First-principles data

* cubic diamond (carbon), S–Be defect pair (S_C–Be_C), most stable configuration of each charge state: HSE06 hybrid DFT charge-state transition level (0/1-) referenced to the VBM 5.07 eV, shift per unit pressure of the (0/-1) defect level measured from the valence band edge, ET − EV 6 meV/GPa, rate of change with pressure of EC − ET for the (0/-1) level -1 meV/GPa
* moly disilicide (I4/mmm, no. 139), Mg-for-Si substitution: PBEsol on r²SCAN geometries (remark: not checked against measurements; may not be converged with the cell's size) dissolution energy of Mg with elemental bulk Mg and Si as reference states 1.52 eV
* non-crystalline Al2O3 layer over a non-crystalline InGa3Zn2O8 underlayer, O atom (bonded to 2 Ga at 1.85 to 1.89 Å and 1 Zn at 2.05 Å; 4.7 Å from the defect's centre; 1.0 Å into the amorphous InGa3Zn2O8 from the interface) at N on O's site with added H (charge 0; 1.0 Å into the amorphous InGa3Zn2O8 from the interface) in a stack: HSE06 hybrid DFT (remark: one small model of the interface) ground-state intrinsic atomic orbital (IAO) charge on the oxygen atom -0.92 e
* a shorted capacitor of polar (Pca21) HfO2 (111) between Ru(0001) electrodes, 6 cation planes thick, hcp Ru strained to fit the film, abrupt single-domain model, polarization counted from cubic fluorite, with 1/2 N added for each outermost cation at its top interface: PBEsol on r²SCAN+rVV10 geometries (remark: not checked against measurements; such voltages were far off in lab checks, mostly with the wrong sign) built-in voltage Vbi (top minus bottom electron barrier, D = 0) 0.23 V
* gas-phase ligand exchange Cu(P(CH3)3)(acac) + Si2H6 → CuH(P(CH3)3) + CH3C(O)CHC(CH3)OSiH2SiH3, acac: acetylacetonate: PBE0-D3(BJ)//ωB97X-D3(BJ) (remark: not checked against measurements) molar reaction enthalpy ΔrH at T = 298 K 91.2 kJ/mol
* additional indium atom in the amorphous Y2O3 matrix, εF = Eg/2, referenced to the VBM: r²SCAN+rVV10 on r²SCAN geometries (remark: not checked against measurements; a learned potential made the glass) preferred charge state 3 e
* wurtzite-structure CdSe (P6₃mc) with an Br concentration of 1.1×10²¹ cm⁻³, i.e. 6.25% of the Se replaced, neutral dopants in a periodic supercell, lattice constants fixed at the undoped r2SCAN+rVV10 values, without SOC: LAK on r²SCAN geometries (remark: the same calculation in HSE06 missed its lab check) theoretical Eg(charged) − Eg(neutral) for the undoped host with as many extra electrons in jellium -0.008 eV, blue shift of the absorption edge of the undoped host at the same electron concentration in jellium 1.495 eV, electron optical effective mass (undoped host, same electron concentration, jellium background) 0.472 m₀, unscreened plasma frequency of the undoped host with the same number of electrons in a jellium background 1.79 eV
* gaseous SiF(OMe)3, name: fluorotrimethoxysilane: G0W0@ωB97X-D3(BJ)//ωB97X-D3(BJ) binding energy of the occupied level numbered 1 from the HOMO, degenerate sets counted once 11.4 eV, binding energy of the occupied level numbered 2 from the HOMO, degenerate sets counted once 11.8 eV, binding energy of the occupied level numbered 3 from the HOMO, degenerate sets counted once 12.2 eV, binding energy of the occupied level numbered 4 from the HOMO, degenerate sets counted once 15.2 eV, binding energy of the occupied level numbered 5 from the HOMO, degenerate sets counted once 15.4 eV, binding energy of the occupied level numbered 6 from the HOMO, degenerate sets counted once 15.7 eV
* adsorbate-free W (110) facet, Cl atom (in Cl3Ti; bonded to Ti, and to W of the surface; one of 2 alike) of the adsorbed product of the step TiCl4 → TiCl3* + Cl*, surface concentration Γ = 0.88 nm⁻²: r²SCAN+rVV10 (remark: the product may have lower forms) interatomic distance between bonded Cl and Ti atoms 2.34 angstrom, Cl–W bond length to the surface 2.52 angstrom, height above the topmost non-hydrogen atom of the adsorbate-free surface 2.6 angstrom
* gaseous SeHPh, name: hydrido(phenyl)selenium: binary-encounter-Bethe (BEB) theory on G0W0 levels//ωB97X-D3(BJ) (remark: this method missed its lab check) peak value of the total electron ionisation cross-section Q_ion 18.8 Å²
* clean TiN(100) surface, C atom (in C4H10Al; bonded to 2 H, C and Al; one of 2 alike) of the adsorbed product of the step AlEt3 → AlEt2* + Et*, surface concentration Γ = 0.86 nm⁻²: PBEsol ΔSCF on r²SCAN+rVV10 geometries (remark: not checked against measurements; the product may have lower forms) core-level C 1s binding-energy shift (relative to C bonded to 2 H, C and Al in gaseous AlEt3, after adding the adsorbate-free surface's work function) -2.18 eV
* F-43m SiGe host with vanadium incorporated at 3.12% of the germanium lattice positions (7.3×10²⁰ cm⁻³), chemically ordered alloy, periodic neutral impurities, r2SCAN lattice of the undoped host, spin-orbit coupling neglected: HSE06 on r²SCAN geometries (remark: not checked against measurements) average energy of the majority-spin V d-derived valence-band level, referenced to the valence band maximum -1.03 eV, bottom of the majority-spin V d level in the valence band (above the valence band edge) -1.03 eV, majority-spin V d level top in the VB, measured from the VBM -1.03 eV, electron occupancy of the resonant majority-spin V d level in the valence band 100 %, share on V of the majority-spin V d level in the valence band 34 %
* α-PdCl2(110), reaction PdH* + Cl* → Pd vacancy + PdHCl(g) at a top Pd atom (originally bonded to 4 Cl), 1.55 nm² cell: HSE06-D3(BJ)//r²SCAN+rVV10 (remark: not checked against measurements) desorption energy of the etching product 4.61 eV
* a free-standing (001) film of 6 cation layers cut from polar orthorhombic (Pca21) Hf0.5Zr0.5O2, polar axis c, Hf and Zr in alternate planes, with 1 × (O replaced by 2 Cl) on each face per 26 Å² cell, faces named by its polarization as cut: PBEsol on r²SCAN+rVV10 geometries (remark: not checked against measurements; the film left that phase as it relaxed, and what it became depends on the search; rough, as the bare film leaves this phase) total-energy change per oxygen atom of the bare film replaced by 2 Cl, with uptake of HCl and release of H2O (exothermic if negative) -0.743 eV
* C_i near the interface of nitrided SiO2 with polar-face 4H-SiC, 5.6 Å into the amorphous SiO2 from interface 2, the C face, (000-1), of 4H-SiC against nitrided SiO2, bonded to 2 O + 1 Si at charge +2, bonded to 1 O + 2 Si at charge -2: HSE06 hybrid DFT (remark: one site in one model; includes a wider rearrangement of the stack; its rebonding leaves an atom further out short of a bond; involves a charge that breaks a bond of the interface's own; the defect moves or rebonds away from this site; not converged with the cell's size; this method missed its lab check) U_eff = E(q+1) + E(q−1) − 2E(q) at q = 0 1.99 eV, U_eff = E(q+1) + E(q−1) − 2E(q) at q = -1 0.20 eV
* gas-phase dissociative ionization e⁻ + GaCl2(iPr-amd) → GaCl(iPr-amd) + Cl⁺ + 2 e⁻, iPr-amd: N,N'-diisopropylacetamidinato: ωB97M-V//ωB97X-D3(BJ) (remark: not checked against measurements) reaction threshold energy from thermochemistry at 0 K 17.55 eV
* amorphous InGaZnO_x (In/Ga/Zn molar ratio 3/1/1), O atom (bonded to 2 In and 2 Zn; 2.22 Å from the defect) at interstitial H (charge -1; as H on metal; nearest metals Zn at 1.7 Å, In at 1.8 Å, Zn at 2.8 Å, Ga at 3.1 Å and In at 3.2 Å): r2SCAN meta-GGA (remark: not checked against measurements; a learned potential made the glass; usually not the lowest form at this charge; without the cell's charged background, about 0.2 eV higher per unit of positive charge; with the core hole its sign may differ) initial-state oxygen 1s core-electron binding energy minus its mean value in the film without defects -0.29 eV, O 1s binding energy shift in the initial-state approximation, relative to the same atom without the defect -0.02 eV
* monoclinic zirconium(IV) oxide, Ta–Ge defect pair (Ta_Zr–Ge_Zr), charge 0, spin 1/2, about C1 symmetry, nucleus: Zr with 7 O at 2.05 to 2.28 Å, 3.65 Å from the atom with the most spin: r²SCAN on HSE06 geometries (remark: this charge is never the stable one) N↑ − N↓ in the atom's Voronoi cell 0.012 electrons
* α-aluminum(III) oxide, Sn-for-Al substitution, μ_tot(q = 0) = 1 μB, μ_tot(q = -1) = 0 μB: DD-r²SCAN (remark: one charge is never the lowest (negative U); such values missed their lab check) vertical photoluminescence energy for electron capture at charge 0 1.52 eV, optical ionization energy (vertical) for electron detrapping from charge -1 4.82 eV, vertical emission energy for radiative hole capture at charge state -1 5.33 eV, vertical optical ionization energy, hole to the valence band, initial charge state 0 8.63 eV
* In-Zn-O in the amorphous phase (In:Zn at. ratio 1:5), Zn atom (bonded to 5 O; 3.96 Å from the defect) at an O vacancy (charge +2; the missing O was bonded to 4 Zn; nearest metals Zn at 1.9 Å, Zn at 2.0 Å, Zn at 2.1 Å, Zn at 2.9 Å and Zn at 3.3 Å): r2SCAN meta-GGA (remark: such values missed their lab check; a learned potential made the glass) C_Q(⁶⁷Zn) 13.9 MHz, EFG asymmetry parameter η 0.22
* cadmium(II) telluride, Ir-for-Cd substitution: DD-RSH-CAM (remark: a charge may not be stable; a further charge may be stable) highest stable charge state 2 e
* germanium, H–Si defect pair (H_i–Si_Ge), at the measured lattice, charge 0, spin 1/2, about C3v symmetry, nucleus: Si with 1 H at 1.59 Å and 3 Ge at 2.37 to 2.38 Å, part of the defect, 3.32 Å from the atom with the most spin: DD-PBE0 on HSE06 geometries (remark: this charge is never the stable one; probably depends on the cell's size) N↑ − N↓ in the atom's Voronoi cell 0.078 electrons
* Si monovacancy near the interface between Al2O3 and Si(001), 3.0 Å into the Si from interface 2, the lower (001) face of Si against Al2O3, at a site bonded to 4 Si: HISS (remark: one site in one model; one charge is only metastable; includes a wider rearrangement of the stack; not converged with the cell's size; the same calculation in HSE06 missed its lab check) energy of the -2/-3 charge transition level above the valence-band maximum of silicon 1.63 eV
* alpha-quartz GeO2 (P3121), F on O's site next to F on O's site, charge +1, spin 1/2, about C1 symmetry, nucleus: O with 2 Ge at 1.73 to 1.74 Å, 1.73 Å from the atom with the most spin: HSE06 hybrid DFT (remark: this charge is never the stable one) isotropic ¹⁷O hyperfine constant A_iso -136 MHz, anisotropic part b of the ¹⁷O hyperfine interaction (A∥ = a_iso + 2b) -10.4 MHz, ¹⁷O quadrupolar coupling constant CQ -9.04 MHz, EFG asymmetry parameter η 0.07, N↑ − N↓ in the atom's Voronoi cell 0.068 electrons, spin-up minus spin-down s occupation in the atom's PAW sphere 0.015 electrons
* oxygen-deficient m-Hf0.5Zr0.5O2, S.G. P21/c, 3.12% of the oxygen sublattice vacant without charge compensation, coherent with the (111) plane of the polar phase at +2% biaxial strain, in its own most stable orientation, one SQS supercell (Hf16Zr16O62): DFT-LDA (remark: not checked against measurements) energy relative to the polar orthorhombic Pca2_1 film -13.0 meV per formula unit
* grain-boundary Pd in fcc Cu, S11 (332)[1-10] symmetric tilt boundary, one solute per 1.20 nm² of boundary area: RPBE (remark: the same calculation in r2SCAN missed its lab check) lowest segregation energy, referenced to a substitutional site in bulk Cu (negative values favour segregation) -0.18 eV
* individual Cr adatom at the Al(111) B-step with triangular microfacets: r²SCAN+rVV10 (remark: this method missed its lab check on barriers; the adatom is metastable, as it's lower once it enters or rearranges the surface; it may sink or react before it hops) hopping activation energy on the upper side of the step, on the terrace 0.036 eV, energy barrier for hops parallel to the step, at its lower edge 0.434 eV, step-edge crossing barrier for a downward hop, referenced to the adatom at the upper edge 0.348 eV, Ehrlich-Schwoebel (ES) barrier, hopping mechanism, as descent saddle minus terrace saddle 0.322 eV, Ea for step descent by exchange (initial state at the upper step edge) 0.024 eV, step-edge (Ehrlich–Schwoebel) barrier for interlayer exchange, descent saddle minus terrace saddle -0.003 eV
* sinoite (disilicon dinitride oxide), C in an interstitial position, ground-state configuration along the migration path: GGA-PBEsol (remark: a rival form or path lies close; not checked against measurements) lowest eigenvalue of the elastic dipole tensor in charge state -2, with the Fermi level at the VBM (positive for lattice expansion) 4.7 eV, intermediate principal value of the elastic dipole tensor (positive = expansive) for charge state -2, Fermi level at the VBM 12.4 eV, largest elastic dipole eigenvalue at charge -2, Fermi energy at the valence-band maximum (positive if the lattice expands) 15.9 eV
* reaction 5 MoH2Cp2(g) + 3 SiCl4(g) + 28/3 H2(g) → Mo5Si3(s) + 50/3 CH3CCH(g) + 12 HCl(g): ωB97M-V with measured sublimation enthalpies and rev-vdW-DF2's formation energy of the solid (remark: this method missed its lab check) enthalpy of reaction at 298 K 22.92 eV
* In-Zn-O in the amorphous phase (In:Zn at. ratio 5:1), In atom (bonded to 5 O; 3.35 Å from the defect) at interstitial H (charge -1; as H on metal; nearest metals In at 1.8 Å, In at 2.1 Å, In at 2.8 Å, In at 3.1 Å and In at 3.2 Å): r2SCAN meta-GGA (remark: not checked against measurements; a learned potential made the glass; usually not the lowest form at this charge; without the cell's charged background, about 0.2 eV higher per unit of positive charge; with the core hole its sign may differ) initial-state indium 1s core-electron binding energy minus its mean value in the film without defects -0.25 eV, In 1s binding energy shift in the initial-state approximation, relative to the same atom without the defect -0.03 eV
* In-Ga-O in the amorphous phase (In:Ga at. ratio 1:2), In atom (neighbours O at 2.09, 2.10, 2.15, 2.16, 2.26 and 2.39 Å; nearest metal In at 3.06 Å; 4.87 Å from the defect) at an O vacancy with one H 2.4 Å away (charge 0; as H on metal; the missing O was bonded to 2 In and 1 Ga; the metals nearest to the vacant site are Ga at 1.7 Å, In at 2.0 Å, In at 2.6 Å, In at 3.1 Å and Ga at 3.5 Å): HSE06 on r²SCAN geometries (remark: a learned potential made the glass; this form is never the stable one in HSE06) s-like net spin within the atom's PAW radius 0.004 electrons, p-electron spin moment of the atom within its PAW sphere 0.002 electrons, on-site d spin population (PAW sphere) 0.000 electrons
* gaseous SnF(hmds), name: (bis(trimethylsilyl)amido)fluorotin: binary-encounter-Bethe (BEB) theory on Hartree-Fock orbitals with an ωB97M-V threshold (remark: this method missed its lab check) peak value of the total electron ionisation cross-section Q_ion 29.3 Å²